DFT results

Formula	Case	Theory	Remark	Result
CH3C* adlayer on ε-TaN(10-11) (N termination)	slab cell with a surface area of 1.12 nm²	optB88-vdW//rev-vdW-DF2	not checked against measurements; the surface itself rearranges; a forced packing, past saturation	mean energy of formation per adsorbate from CH4(g) and H2(g) at 11.6 per nm² 2.54 eV
adlayer of MoCp on Si-terminated hexagonal MoSi2(10-11)	slab cell with a surface area of 1.78 nm²	r2SCAN+rVV10//rev-vdW-DF2	not checked against measurements; may be too high, as it was run without spin	average formation energy per adsorbate at a coverage of 0.6 nm⁻², relative to bulk Mo and gas-phase CH4 and H2 4.78 eV; average formation energy per adsorbate at a coverage of 1.1 nm⁻², relative to bulk Mo and gas-phase CH4 and H2 4.83 eV; average formation energy per adsorbate at a coverage of 1.7 nm⁻², relative to bulk Mo and gas-phase CH4 and H2 4.86 eV
surface-bound CHC on the Ni-terminated (100) plane of delta-phase Ni2Si (unit-cell axes b < a < c)	slab cell with a surface area of 1.05 nm²	rev-vdW-DF2	not checked against measurements	mean energy of formation per adsorbate from CH4(g) and H2(g) at 6.7 per nm² 3.50 eV; mean energy of formation per adsorbate from CH4(g) and H2(g) at 7.6 per nm² 3.57 eV
Al3Ti(110)-Al surface carrying an atomic I adlayer	slab cell with a surface area of 1.4 nm²	rev-vdW-DF2	not checked against measurements	E_form per adsorbate (mean, 5.7 nm⁻², I2(g) reference) -1.51 eV; E_form per adsorbate (mean, 6.4 nm⁻², I2(g) reference) -1.45 eV
an adlayer of SiCl on Si-terminated MnP-type RhSi(011) (axes b < a < c)	1.58 nm² cell	optB88-vdW//rev-vdW-DF2	not checked against measurements	integral formation energy per adsorbate at 12.6 nm⁻² coverage, vs. SiH4(g), HCl(g) and H2(g) -0.78 eV
an adlayer of SiCl on Ir(111)	1.03 nm² cell	optB88-vdW//rev-vdW-DF2	-	integral formation energy per adsorbate at 7.8 nm⁻² coverage, vs. SiH4(g), HCl(g) and H2(g) -2.76 eV; integral formation energy per adsorbate at 8.7 nm⁻² coverage, vs. SiH4(g), HCl(g) and H2(g) -2.55 eV; integral formation energy per adsorbate at 9.7 nm⁻² coverage, vs. SiH4(g), HCl(g) and H2(g) -2.28 eV
atomic Br adlayer on Si-terminated C49-TiSi2(021) (a < c < b)	slab cell with a surface area of 1.36 nm²	optB88-vdW//rev-vdW-DF2	not checked against measurements; the surface itself rearranges; may be far too high, as forms that rebuild the surface were set aside	E_form per adsorbate (mean, 10.3 nm⁻², Br2(g) reference) -1.50 eV
Co/Si-terminated CoSi2(110) bearing a Me-amd adlayer	1.21 nm² cell, Me-amd: N,N'-dimethylacetamidinate	RPBE//rev-vdW-DF2	not checked against measurements	integral formation energy per adsorbate at 0.8 nm⁻² coverage, vs. CH4(g), NH3(g) and H2(g) 4.65 eV; integral formation energy per adsorbate at 1.6 nm⁻² coverage, vs. CH4(g), NH3(g) and H2(g) 4.86 eV; integral formation energy per adsorbate at 2.5 nm⁻² coverage, vs. CH4(g), NH3(g) and H2(g) 5.08 eV; integral formation energy per adsorbate at 3.3 nm⁻² coverage, vs. CH4(g), NH3(g) and H2(g) 5.49 eV
an adlayer of NH on Si-terminated TiSi(210) (axes b < c < a)	0.97 nm² cell	rev-vdW-DF2	not checked against measurements; the surface itself rearranges	mean energy of formation per adsorbate from NH3(g) and H2(g) at 14.4 per nm² -0.36 eV; mean energy of formation per adsorbate from NH3(g) and H2(g) at 16.4 per nm² -0.25 eV; mean energy of formation per adsorbate from NH3(g) and H2(g) at 18.5 per nm² -0.06 eV
EtCp/Mo(110)	slab cell with a surface area of 1.12 nm²	r2SCAN+rVV10//rev-vdW-DF2	not checked against measurements; at best metastable in rev-vdW-DF2; a forced packing, past saturation	mean energy of formation per adsorbate from CH4(g) and H2(g) at 4.5 per nm² 6.68 eV
N-covered CoAl(110) surface with Al/Co termination (atomic N adlayer)	slab cell with a surface area of 0.91 nm²	rev-vdW-DF2	not checked against measurements; the surface itself rearranges; lies above a mixture of thinner and denser layers in rev-vdW-DF2	E_form per adsorbate (mean, 8.8 nm⁻², N2(g) reference) -0.26 eV
adlayer of dmpd on Ru(10-11)	0.93 nm² cell, dmpd: 2,4-dimethylpentadienyl	optB88-vdW//rev-vdW-DF2	not checked against measurements	mean energy of formation per adsorbate from CH4(g) and H2(g) at 1.1 per nm² 3.89 eV; mean energy of formation per adsorbate from CH4(g) and H2(g) at 2.2 per nm² 4.40 eV
EtCp/Ni(111)	slab cell with a surface area of 0.85 nm²	r2SCAN+rVV10//rev-vdW-DF2	not checked against measurements; a forced packing, past saturation	mean energy of formation per adsorbate from CH4(g) and H2(g) at 4.7 per nm² 7.39 eV
CN/NbSi2(10-12) adlayer system with Si termination	slab cell with a surface area of 1.53 nm²	rev-vdW-DF2	not checked against measurements; the surface itself rearranges; may be far too high, as forms that rebuild the surface were set aside	integral formation energy per adsorbate at 12.4 nm⁻² coverage, vs. CH4(g), NH3(g) and H2(g) 2.44 eV
CH adsorbed on Al/Ir-terminated IrAl(110)	slab cell with a surface area of 1.02 nm²	rev-vdW-DF2	not checked against measurements; the surface itself rearranges	mean energy of formation per adsorbate from CH4(g) and H2(g) at 7.8 per nm² 1.75 eV; mean energy of formation per adsorbate from CH4(g) and H2(g) at 9.8 per nm² 1.88 eV; mean energy of formation per adsorbate from CH4(g) and H2(g) at 10.8 per nm² 1.97 eV
an adlayer of NH on Al-terminated θ-CuAl2(001)	1.46 nm² cell	RPBE//rev-vdW-DF2	not checked against measurements; the surface itself rearranges; at best metastable in rev-vdW-DF2; lies above a mixture of thinner and denser layers in rev-vdW-DF2	mean energy of formation per adsorbate from NH3(g) and H2(g) at 12.3 per nm² -0.44 eV
Cp/Si-terminated NiSi2(111)	slab cell with a surface area of 1.54 nm²	RPBE//rev-vdW-DF2	not checked against measurements; at best metastable in rev-vdW-DF2; a forced packing, past saturation	mean energy of formation per adsorbate from CH4(g) and H2(g) at 6.5 per nm² 8.46 eV
adlayer of Cp on Ni/Si-terminated NiSi(010) (axes b < a < c)	slab cell with a surface area of 1.73 nm²	rev-vdW-DF2	not checked against measurements; at best metastable in rev-vdW-DF2	mean energy of formation per adsorbate from CH4(g) and H2(g) at 4.6 per nm² 5.43 eV
Al3Ta(110)-Al surface carrying an atomic H adlayer	slab cell with a surface area of 1.4 nm²	RPBE//rev-vdW-DF2	not checked against measurements; the surface itself rearranges	E_form per adsorbate (mean, 15.1 nm⁻², H2(g) reference) -0.01 eV; E_form per adsorbate (mean, 17.2 nm⁻², H2(g) reference) 0.02 eV; E_form per adsorbate (mean, 23.7 nm⁻², H2(g) reference) 0.12 eV
(CH3)3CN/Mo3Si(110) adlayer system with Si termination	slab cell with a surface area of 2.03 nm²	optB88-vdW//rev-vdW-DF2	not checked against measurements; the surface itself rearranges; a forced packing, past saturation; may be far too high, as forms that rebuild the surface were set aside	integral formation energy per adsorbate at 4.9 nm⁻² coverage, vs. CH4(g), NH3(g) and H2(g) 3.25 eV
BH adsorbed on W(110)	slab cell with a surface area of 1.14 nm²	r2SCAN+rVV10//rev-vdW-DF2	-	mean energy of formation per adsorbate from BH3(g) and H2(g) at 20.2 per nm² -1.78 eV; mean energy of formation per adsorbate from BH3(g) and H2(g) at 23.7 per nm² -1.54 eV
NH2 adlayer on the Ru/Si-terminated RuSi(110) surface (CsCl structure)	slab cell with a surface area of 0.97 nm²	optB88-vdW//rev-vdW-DF2	not checked against measurements; the surface itself rearranges	mean energy of formation per adsorbate from NH3(g) and H2(g) at 16.5 per nm² 0.47 eV
CHC adsorbed on Al/Sc-terminated Al3Sc(111)	slab cell with a surface area of 1.16 nm²	rev-vdW-DF2	not checked against measurements; the surface itself rearranges	mean energy of formation per adsorbate from CH4(g) and H2(g) at 6.9 per nm² 3.02 eV
CHC adsorbed on Rh(111)	slab cell with a surface area of 1.01 nm²	r2SCAN+rVV10//rev-vdW-DF2	the slab's lower magnetic state isn't used	mean energy of formation per adsorbate from CH4(g) and H2(g) at 1.0 per nm² 2.57 eV; mean energy of formation per adsorbate from CH4(g) and H2(g) at 2.0 per nm² 2.60 eV; mean energy of formation per adsorbate from CH4(g) and H2(g) at 3.0 per nm² 2.61 eV
cyclopentadienyl (Cp) adlayer on Al/Ni-terminated NiAl(110)	slab cell with a surface area of 1.64 nm²	RPBE//rev-vdW-DF2	not checked against measurements	mean energy of formation per adsorbate from CH4(g) and H2(g) at 5.5 per nm² 8.21 eV
layer of adsorbed SiF on Si-terminated ZrSi2(021) (lattice parameters c < a < b)	slab cell with a surface area of 0.92 nm²	optB88-vdW//rev-vdW-DF2	not checked against measurements; lies above a mixture of thinner and denser layers in rev-vdW-DF2	integral formation energy per adsorbate at 13.1 nm⁻² coverage, vs. HF(g), SiH4(g) and H2(g) -1.04 eV
CH adsorbed on Al-terminated γ-TiAl(110)	slab cell with a surface area of 1.37 nm²	r2SCAN+rVV10//rev-vdW-DF2	not checked against measurements; the slab's lower magnetic state isn't used	mean energy of formation per adsorbate from CH4(g) and H2(g) at 0.7 per nm² 0.75 eV; mean energy of formation per adsorbate from CH4(g) and H2(g) at 2.2 per nm² 0.74 eV; mean energy of formation per adsorbate from CH4(g) and H2(g) at 4.4 per nm² 0.89 eV; mean energy of formation per adsorbate from CH4(g) and H2(g) at 6.6 per nm² 1.13 eV
overlayer of I atoms on HfSi(210) (Si termination, b < c < a)	slab cell with a surface area of 1.07 nm²	optB88-vdW//rev-vdW-DF2	not checked against measurements	E_form per adsorbate (mean, 6.5 nm⁻², I2(g) reference) -1.66 eV; E_form per adsorbate (mean, 7.5 nm⁻², I2(g) reference) -1.43 eV